crystal & symmetry & system & method & result \\
\hline
PdNiSi & P4/nmm & - & N12 & calculated E$_{g}$ 0.00 eV \\
Fe3Co3Pt2 & P21/m & 2 + 2 superlattice & r²SCAN & net magnetic moment μ 1.85 μB per atom \\
trigonal CuMnNaSe$_{2}$ & P3m1 & - & PBEsol & hole effective mass m$_{h}$* harmonically averaged over directions 0.228 m0; maximum site-projected spin moment 4.125 μ_B; magneto-crystalline anisotropy energy per atom (positive values indicate an easy axis) -0.062 meV/atom; uniaxial magnetocrystalline anisotropy constant K$_{u}$ (positive for easy axis) -0.492 MJ/m³; μ$_{orb}$ of the most magnetic element 0.006 μ_B \\
tetragonal Cs$_{2}$LaN$_{4}$Re & I$\bar{4}$ & - & PBEsol & average volume per atom 22.5 A^3/atom \\
AgAuIn4 & P4/nbm & 1 + 1 superlattice & r²SCAN & theoretical density 9.469 g/cm3; ⟨d$_{NN}$⟩ 2.926 Å; unit cell dimension a 6.822 Å; cell length c 5.759 Å; average distance between Ag and its 10 nearest neighbours 2.948 Å; average distance between Au and its 10 nearest neighbours 2.935 Å \\
S$_{2}$Sb$_{2}$Te & - & free-standing 2D crystal, bilayer, parallel stacking, S over Sb & HSE06+D3 & calculated E$_{g}$^dir 1.516 eV; interlayer binding energy E$_{b}$ of the two sheets 0.207 J m⁻² \\
trigonal CHf$_{3}$NZr$_{3}$ & P312 & 2/2 SL & PET-OMAD-S (machine-learned potential) & Hill shear modulus 64.57 GPa; isotropic Young's modulus in the Voigt–Reuss–Hill (VRH) scheme 165.7 GPa; elastic stiffness c11 210.0 GPa; elastic stiffness c12 88.51 GPa; elastic stiffness c13 81.03 GPa; elastic stiffness c33 222.3 GPa \\
tetragonal Hg$_{2}$InLiS$_{4}$ & I$\bar{4}$ & - & PBEsol & formation energy from the elements -0.59 eV/atom \\